First-principles data

| compound | case | functional | remark | result |
|---|---|---|---|---|
| (11-20) face of 4H-SiC, initially bare, after uptake of 11.2 Cl per square nanometre | reaction HCl(g) → Cl(surface) + 1/2 H2(g), 1.07 nm² slab cell | rev-vdW-DF2//r2SCAN+rVV10 | r2SCAN+rVV10 missed its lab check on metals; a rebuilt layer, which a real surface needn't reach | mean reaction energy (from zero up to this coverage) -1.02 eV |
| Ge(111):H, one H on each top Ge atom, after substituting Br for 4.8 H per nm² | reaction H(surface) + 1/2 Br2(g) → Br(surface) + 1/2 H2(g), 1.25 nm² slab cell | rev-vdW-DF2//r2SCAN+rVV10 | r2SCAN+rVV10 missed its lab check on metals | mean reaction energy (from zero up to this coverage) -1.32 eV |
| H-adsorbed GaN(10-10) (θ = 6.1 H/nm², initially adsorbate-free surface) | reaction H(g) → H(surface), 0.99 nm² slab cell | RPBE//r2SCAN+rVV10 | not checked against measurements | mean reaction energy (from zero up to this coverage) -3.08 eV |
| clean Ir(100) surface after uptake of 6.8 F atoms/nm² | reaction F(g) → F(surface), 1.18 nm² slab cell | RPBE//r2SCAN+rVV10 | r2SCAN+rVV10 missed its lab check | mean reaction energy (from zero up to this coverage) -3.29 eV |
| Br-substituted a-Al2O3 (initially bare, 0.9 O nm⁻² replaced, 2 Br for each) | reaction O(surface) + Br2(g) → 2 Br(surface) + 1/2 O2(g), 1.11 nm² slab cell | rev-vdW-DF2//r2SCAN+rVV10 | not checked against measurements; a rebuilt layer, which a real surface needn't reach; one patch of a glass that a learned potential made | mean reaction energy (from zero up to this coverage) -0.45 eV |
| initially bare Co(0001), after adsorbing 28.5 H per nm² | reaction H(g) → H(surface), 0.63 nm² cell | RPBE//r2SCAN+rVV10 | r2SCAN+rVV10 missed its lab check; a lower structure may exist; its electronic state is in doubt | mean reaction energy (from zero up to this coverage) -2.38 eV |
| O-covered (15.3 per nm²) rearranged C54-TiSi2(001), starting from the bare surface | reaction H2O(g) → O(surface) + H2(g), 1.57 nm² slab cell | rev-vdW-DF2//r2SCAN+rVV10 | not checked against measurements; a rebuilt layer, which a real surface needn't reach | mean reaction energy (from zero up to this coverage) -1.70 eV |
| clean Ag(111) surface after uptake of 4.6 N atoms/nm² | reaction N(g) → N(surface), 0.86 nm² slab cell | rev-vdW-DF2//r2SCAN+rVV10 | r2SCAN+rVV10 missed its lab check; a rebuilt layer, which a real surface needn't reach | mean reaction energy (from zero up to this coverage) -2.50 eV |
| initially bare α-MoO3(010), after replacing 7.0 O per nm² by S | reaction O(surface) + H2S(g) → S(surface) + H2O(g), 1.29 nm² cell | (RPA+rSE)@PBEsol//r2SCAN+rVV10 | not checked against measurements; rSE may overbind here; the slab may be too thin | mean reaction energy (from zero up to this coverage) 0.00 eV |
| AlN(0001), with three F for every four top Al atoms, after replacing 3.0 N per nm² by 3 F each | reaction N(surface) + 3/2 F2(g) → 3 F(surface) + 1/2 N2(g), 1.00 nm² slab cell | r2SCAN+rVV10 | not checked against measurements; a rebuilt layer, which a real surface needn't reach; the polar slab has an unscreened field | mean reaction energy (from zero up to this coverage) -12.27 eV |
| F-adsorbed HfN(100) (θ = 19.6 F/nm², initially adsorbate-free surface) | reaction F(g) → F(surface), 0.81 nm² slab cell | rev-vdW-DF2//r2SCAN+rVV10 | not checked against measurements; a rebuilt layer, which a real surface needn't reach; the slab may be too thin | mean reaction energy (from zero up to this coverage) -5.66 eV |
| initially bare TiN(100), after adsorbing 5.6 I per nm² | reaction HI(g) → I(surface) + 1/2 H2(g), 0.71 nm² cell | rev-vdW-DF2//r2SCAN+rVV10 | not checked against measurements | mean reaction energy (from zero up to this coverage) -1.57 eV |
| reconstructed, F-bearing fluorinated wurtzite ZnO(10-10) after substitution of F for O (3.0 O sites per nm², 2 F per site) | reaction O(surface) + 2 HF(g) → 2 F(surface) + H2O(g), 1.34 nm² slab cell | r2SCAN+rVV10 | not checked against measurements; a rebuilt layer, which a real surface needn't reach | mean reaction energy (from zero up to this coverage) -1.28 eV; mean reaction energy (from 2.2 per nm² up to this coverage) -1.65 eV |
| clean Al(100) surface after uptake of 9.4 S atoms/nm² | reaction H2S(g) → S(surface) + H2(g), 1.27 nm² slab cell | r2SCAN+rVV10 | this method missed its lab check; a rebuilt layer, which a real surface needn't reach | mean reaction energy (from zero up to this coverage) -1.81 eV |
| initially bare Ru(10-10), after adsorbing 8.7 Br per nm² | reaction Br(g) → Br(surface), 0.92 nm² cell | rev-vdW-DF2//r2SCAN+rVV10 | r2SCAN+rVV10 missed its lab check; r2SCAN+rVV10's magnetism here may be an artefact | mean reaction energy (from zero up to this coverage) -3.40 eV |
| clean Pd(111) surface after uptake of 3.8 O atoms/nm² | reaction 1/2 O2(g) → O(surface), 0.79 nm² slab cell | RPBE//r2SCAN+rVV10 | r2SCAN+rVV10 missed its lab check; its electronic state is in doubt; r2SCAN+rVV10's magnetism here may be an artefact | mean reaction energy (from zero up to this coverage) -0.87 eV; mean reaction energy (from 1.3 per nm² up to this coverage) -0.89 eV |
| O-adsorbed GaAs(110) (θ = 26.6 O/nm², initially adsorbate-free surface) | reaction 1/2 O2(g) → O(surface), 1.35 nm² slab cell | HSE06//r2SCAN+rVV10 | r2SCAN+rVV10 missed its lab check on metals; a rebuilt layer, which a real surface needn't reach | mean reaction energy (from zero up to this coverage) -2.24 eV; mean reaction energy (from 17.7 per nm² up to this coverage) -2.19 eV |
| fluorinated monoclinic ZrO2(001) surface bearing 7.5 bridging F/nm², after 2.8 O/nm² were each substituted by 2 F | reaction O(surface) + 2 HF(g) → 2 F(surface) + H2O(g), 1.07 nm² slab cell | (RPA+rSE)@PBEsol//r2SCAN+rVV10 | not checked against measurements; a rebuilt layer, which a real surface needn't reach; rSE may overbind here | mean reaction energy (from zero up to this coverage) -1.84 eV |
| Cl adsorbed on clean diamond C(100)-2×1 with unbuckled dimers, 7.9 atoms/nm² | reaction HCl(g) → Cl(surface) + 1/2 H2(g), 1.01 nm² slab cell | RPBE//r2SCAN+rVV10 | r2SCAN+rVV10 missed its lab check on metals; r2SCAN+rVV10's magnetism here may be an artefact | mean reaction energy (from zero up to this coverage) -0.62 eV |
| reconstructed SrO-terminated tetragonal SrTiO3(001) after hydroxylation, with bridging OH on two Sr and lattice OH, in which 3.3 OH per nm² have been replaced by Cl | reaction OH(surface) + 1/2 Cl2(g) → Cl(surface) + 1/2 O2(g) + 1/2 H2(g), 1.21 nm² slab cell | r2SCAN+rVV10 | not checked against measurements | mean reaction energy (from zero up to this coverage) 0.55 eV |
| clean Nb(110) surface after uptake of 9.8 F atoms/nm² | reaction F(g) → F(surface), 0.92 nm² slab cell | RPBE//r2SCAN+rVV10 | r2SCAN+rVV10 missed its lab check | mean reaction energy (from zero up to this coverage) -5.35 eV |
| Cl/CoSi2(111) (Si-Co-Si trilayer termination) at 12.8 Cl nm⁻², from the clean surface | reaction HCl(g) → Cl(surface) + 1/2 H2(g), 1.10 nm² slab cell | r2SCAN+rVV10 | not checked against measurements; a rebuilt layer, which a real surface needn't reach | mean reaction energy (from zero up to this coverage) -0.93 eV |
| (010) face of orthorhombic NiSi (Pnma, b shortest), initially bare, with oxygen adsorbed at an areal density of 0.9 atoms nm⁻² | reaction 1/2 O2(g) → O(surface), 1.13 nm² slab cell | rev-vdW-DF2//r2SCAN+rVV10 | not checked against measurements; a rebuilt layer, which a real surface needn't reach; the starting surface has a lower form | mean reaction energy (from zero up to this coverage) -3.53 eV |
| F/NH-terminated β-Si3N4(0001) surface (6.0 F and 6.0 NH per nm²) after replacement of 2.0 N atoms per nm² with 3 F each | reaction N(surface) + 3 HF(g) → 3 F(surface) + NH3(g), 1.50 nm² slab cell | HSE06//r2SCAN+rVV10 | not checked against measurements; a rebuilt layer, which a real surface needn't reach | mean reaction energy (from 1.3 per nm² up to this coverage) -2.27 eV |